DFT results

Within HSE06, ZrMoN2 (space group R-3) is found to have a density of states within about 0.4 eV of the Fermi level of 0.227 states/eV per atom. Within SCAN+rVV10, P at the C position (P_C) (site 1 of 7) in Nb2W2Mo3C7 (space group P3m1) (14.3% P) is found to have a density of states within about 0.4 eV of the Fermi level of 0.320 states/eV per atom.